Fe7Co3 (P3m1) / MACE-MPA-0 (machine-learned potential) / softest optical mode frequency at q = 0 (negative if unstable): 26.30 cm⁻¹
Sc₅PdSi₄ (P4/mmm, tetragonal) / PET-OMat-S (machine-learned potential) (remark: doubtful: the cell's symmetry or starting geometry may have kept it from a lower structure) / softest optical mode frequency at q = 0 (negative if unstable): 51.85 cm⁻¹
C10H6Cl2N2S2 (P-1), at 4 GPa / r2SCAN+D3(BJ) / softest optical mode frequency at q = 0 (negative if unstable): 76.31 cm⁻¹
HfRu4Zn2Ge (P4/mmm) / HSE / softest optical mode frequency at q = 0 (negative if unstable): 100.2 cm⁻¹
Pd₇Al₃ (C2/m, monoclinic) / MEAM (force field) / softest optical mode frequency at q = 0 (negative if unstable): 71.54 cm⁻¹
ZnInAsS (R3m) / PET-MAD-S 1.6 (machine-learned potential) / softest optical mode frequency at q = 0 (negative if unstable): 57.46 cm⁻¹
Sn₃Te₄ (C2/m, monoclinic) / HSE / softest optical mode frequency at q = 0 (negative if unstable): 20.64 cm⁻¹
Ta₅Cr₄Mo (P4/mmm, tetragonal) / GGA-PBEsol / softest optical mode frequency at q = 0 (negative if unstable): 40.57 cm⁻¹
CsRbBr2F4 (R-3m) / DFT-LDA (remark: doubtful: it relaxed to a cell whose proportions differ from the given one's by over 8%) / softest optical mode frequency at q = 0 (negative if unstable): 76.93 cm⁻¹
SnMgSSe, 2D sheet, +1.5% biaxial strain in its plane / r²SCAN / softest optical mode frequency at q = 0 (negative if unstable): 35.90 cm⁻¹
Hf₂IrAl₅ (C2/m, monoclinic) / PET-OMat-S (machine-learned potential) / softest optical mode frequency at q = 0 (negative if unstable): -89.02 cm⁻¹
Cd₂PtO₄ (Cmmm, orthorhombic) / WC / softest optical mode frequency at q = 0 (negative if unstable): 72.31 cm⁻¹
C6H2Br2N2O (P212121) / r2SCAN+D3(BJ) / softest optical mode frequency at q = 0 (negative if unstable): 17.16 cm⁻¹
Pt₅Al₃ (Cmmm, orthorhombic) / GGA-PBEsol / softest optical mode frequency at q = 0 (negative if unstable): 44.49 cm⁻¹
Ni₃Bi₂Te₂ (C2/m, monoclinic) / PET-OMat-S (machine-learned potential) / softest optical mode frequency at q = 0 (negative if unstable): 54.76 cm⁻¹
LiPtPd₂ (P4/mmm, tetragonal) / GGA-PBEsol / softest optical mode frequency at q = 0 (negative if unstable): 131.4 cm⁻¹